{"formula": "SrMg2Sb2O8", "sg": "P-3", "xc": "HSE06 hybrid DFT", "volume [Å³/atom]": 17.4}
{"formula": "MgNiO3", "sg": "R-3", "xc": "LDA+U", "volume [Å³/atom]": 9.1}